r2SCAN+rVV10 gives PbZrCl2 [#164] a hyperbolic bandwidth of 0.68 eV, a chroma √(a*² + b*²) of 7, a CIELAB L* of 74, an a* value of -4, a CIE b* of -5 and a smallest principal plasma frequency ħω_p of 0.01 eV.

DFT (r2SCAN) predicts that tantalum triselenide [#11] has a hyperbolic bandwidth of 0.72 eV, a chroma √(a*² + b*²) of 8, a CIELAB L* of 65, an a* value of 6, a CIE b* of 6 and a smallest principal plasma frequency ħω_p of 1.05 eV.

r2SCAN+rVV10 predicts that Lu2NiSn6 [#65] has a hyperbolic bandwidth of 0.00 eV, a chroma √(a*² + b*²) of 4, a CIELAB L* of 81, an a* value of 1, a CIE b* of 3 and a smallest principal plasma frequency ħω_p of 3.04 eV.

DFT (r2SCAN) predicts that YTe2 [#129] has a hyperbolic bandwidth of 1.21 eV, a chroma √(a*² + b*²) of 15, a CIELAB L* of 59, an a* value of 6, a CIE b* of -14 and a smallest principal plasma frequency ħω_p of 0.24 eV.

r2SCAN+rVV10 predicts that Na3Li2Bi4 [#139] has a hyperbolic bandwidth of 1.85 eV, a chroma √(a*² + b*²) of 8, a CIELAB L* of 88, an a* value of -4, a CIE b* of 7 and a smallest principal plasma frequency ħω_p of 0.79 eV.

DFT (r2SCAN) predicts that Nb8C7 [#225] has a hyperbolic bandwidth of 0.00 eV, a chroma √(a*² + b*²) of 6, a CIELAB L* of 78, an a* value of -2, a CIE b* of 6 and a smallest principal plasma frequency ħω_p of 4.77 eV.

r2SCAN+rVV10 predicts that Ta2Si2C3P2 [#164] has a hyperbolic bandwidth of 0.00 eV, a chroma √(a*² + b*²) of 4, a CIELAB L* of 70, an a* value of 2, a CIE b* of 3 and a smallest principal plasma frequency ħω_p of 0.73 eV.

DFT (r2SCAN) gives LuCuSi [#194] a hyperbolic bandwidth of 0.17 eV, a chroma √(a*² + b*²) of 22, a CIELAB L* of 80, an a* value of 1, a CIE b* of 22 and a smallest principal plasma frequency ħω_p of 2.57 eV.

DFT (r2SCAN) predicts that Li7Pd4Ga5 [#215] has a hyperbolic bandwidth of 0.00 eV, a chroma √(a*² + b*²) of 10, a CIELAB L* of 87, an a* value of 8, a CIE b* of 6 and a smallest principal plasma frequency ħω_p of 6.37 eV.

DFT (r2SCAN) gives CaPtSi3 [#107] a hyperbolic bandwidth of 0.00 eV, a chroma √(a*² + b*²) of 8, a CIELAB L* of 74, an a* value of 7, a CIE b* of -2 and a smallest principal plasma frequency ħω_p of 4.28 eV.

DFT (r2SCAN) predicts that SrPtHg8 [#123] has a hyperbolic bandwidth of 0.00 eV, a chroma √(a*² + b*²) of 7, a CIELAB L* of 80, an a* value of 7, a CIE b* of 1 and a smallest principal plasma frequency ħω_p of 5.14 eV.

r2SCAN+rVV10 predicts that ZrCl [P-3m1] has a hyperbolic bandwidth of 0.11 eV, a chroma √(a*² + b*²) of 19, a CIELAB L* of 75, an a* value of -10, a CIE b* of 16 and a smallest principal plasma frequency ħω_p of 0.15 eV.

DFT (r2SCAN) gives CaPt2Ga7 [#139] a hyperbolic bandwidth of 0.00 eV, a chroma √(a*² + b*²) of 4, a CIELAB L* of 84, an a* value of -2, a CIE b* of 3 and a smallest principal plasma frequency ħω_p of 4.94 eV.

DFT (r2SCAN) predicts that Sr3CaPd [#221] has a hyperbolic bandwidth of 0.00 eV, a chroma √(a*² + b*²) of 16, a CIELAB L* of 83, an a* value of 10, a CIE b* of 13 and a smallest principal plasma frequency ħω_p of 3.03 eV.

DFT (r2SCAN) predicts that BaPt2B2 [#63] has a hyperbolic bandwidth of 0.00 eV, a chroma √(a*² + b*²) of 9, a CIELAB L* of 53, an a* value of 2, a CIE b* of -9 and a smallest principal plasma frequency ħω_p of 1.03 eV.

DFT (r2SCAN) predicts that ordered Ta0.4Nb0.6 [#139] has a hyperbolic bandwidth of 0.00 eV, a chroma √(a*² + b*²) of 4, a CIELAB L* of 75, an a* value of 3, a CIE b* of -3 and a smallest principal plasma frequency ħω_p of 7.37 eV.

DFT (r2SCAN) gives Li2PdPt [#166] a hyperbolic bandwidth of 1.38 eV, a chroma √(a*² + b*²) of 3, a CIELAB L* of 80, an a* value of 1, a CIE b* of 3 and a smallest principal plasma frequency ħω_p of 3.13 eV.

DFT (r2SCAN) predicts that MgCuAl [#63] has a hyperbolic bandwidth of 0.00 eV, a chroma √(a*² + b*²) of 1, a CIELAB L* of 89, an a* value of 0.00, a CIE b* of 1 and a smallest principal plasma frequency ħω_p of 3.98 eV.

r2SCAN+rVV10 gives bismuth antimonide [#166] a hyperbolic bandwidth of 0.00 eV, a chroma √(a*² + b*²) of 3, a CIELAB L* of 90, an a* value of -3, a CIE b* of -2 and a smallest principal plasma frequency ħω_p of 2.02 eV.

DFT (r2SCAN) predicts that AcCdSb [#194] has a hyperbolic bandwidth of 0.00 eV, a chroma √(a*² + b*²) of 8, a CIELAB L* of 74, an a* value of 7, a CIE b* of 4 and a smallest principal plasma frequency ħω_p of 2.67 eV.

DFT (r2SCAN) gives Ba-122 [#139] a hyperbolic bandwidth of 0.00 eV, a chroma √(a*² + b*²) of 4, a CIELAB L* of 72, an a* value of -1, a CIE b* of 4 and a solar-weighted absorptance of a planar surface of 57 %.

DFT (r2SCAN) gives Na2CdPb [#216] a hyperbolic bandwidth of 0.00 eV, a chroma √(a*² + b*²) of 8, a CIELAB L* of 86, an a* value of -8, a CIE b* of 2 and a smallest principal plasma frequency ħω_p of 2.51 eV.

r2SCAN+rVV10 predicts that Mg5Hg4Sb [#123] has a hyperbolic bandwidth of 0.00 eV, a chroma √(a*² + b*²) of 14, a CIELAB L* of 95, an a* value of -5, a CIE b* of 13 and a smallest principal plasma frequency ħω_p of 6.00 eV.

r2SCAN+rVV10 gives 1T-PdSe2 [P-3m1] a hyperbolic bandwidth of 0.00 eV, a chroma √(a*² + b*²) of 2, a CIELAB L* of 87, an a* value of -2, a CIE b* of 0.00 and a smallest principal plasma frequency ħω_p of 4.22 eV.

r2SCAN+rVV10 gives CdGa4Bi4S [#160] a hyperbolic bandwidth of 0.00 eV, a chroma √(a*² + b*²) of 6, a CIELAB L* of 68, an a* value of 6, a CIE b* of 0.00 and a solar-weighted absorptance of a planar surface of 57 %.

r2SCAN+rVV10 gives Ta3Si2N6 [#164] a hyperbolic bandwidth of 0.00 eV, a chroma √(a*² + b*²) of 40, a CIELAB L* of 69, an a* value of 20, a CIE b* of 35 and a solar-weighted absorptance of a planar surface of 52 %.

DFT (r2SCAN) gives LiTiPd2 [#225] a hyperbolic bandwidth of 0.00 eV, a chroma √(a*² + b*²) of 4, a CIELAB L* of 78, an a* value of -4, a CIE b* of 0.00 and a smallest principal plasma frequency ħω_p of 5.57 eV.

DFT (r2SCAN) predicts that LiSr2Mg7P2 [#129] has a hyperbolic bandwidth of 0.09 eV, a chroma √(a*² + b*²) of 12, a CIELAB L* of 88, an a* value of 2, a CIE b* of 12 and a smallest principal plasma frequency ħω_p of 0.39 eV.

DFT (r2SCAN) predicts that BaCu6P2 [#123] has a hyperbolic bandwidth of 0.00 eV, a chroma √(a*² + b*²) of 8, a CIELAB L* of 73, an a* value of -1, a CIE b* of 8 and a smallest principal plasma frequency ħω_p of 3.79 eV.

DFT (r2SCAN) gives LuNiP [P-6m2] a hyperbolic bandwidth of 0.00 eV, a chroma √(a*² + b*²) of 23, a CIELAB L* of 76, an a* value of -3, a CIE b* of 23 and a smallest principal plasma frequency ħω_p of 4.22 eV.

DFT (r2SCAN) predicts that SrAu3Ge [P4/nmm] has a hyperbolic bandwidth of 0.00 eV, a chroma √(a*² + b*²) of 7, a CIELAB L* of 82, an a* value of -2, a CIE b* of 7 and a smallest principal plasma frequency ħω_p of 4.91 eV.

r2SCAN+rVV10 gives CaZr2S3 [#164] a hyperbolic bandwidth of 0.68 eV, a chroma √(a*² + b*²) of 3, a CIELAB L* of 76, an a* value of 0.00, a CIE b* of -3 and a smallest principal plasma frequency ħω_p of 1.90 eV.